| Crystal | Case | Functional | Remark | Quadrupole coupling C_Q of ⁷¹Ga [MHz] |
|---|---|---|---|---|
| amorphous Ga-Zn oxide (Ga:Zn = 1:1) | Ga atom (bonded to 4 O at 1.83 to 1.85 Å), defect-free, quenched sample 8 | LAK on r2SCAN geometries | such values missed their lab check; a learned potential made the glass | -8.2 |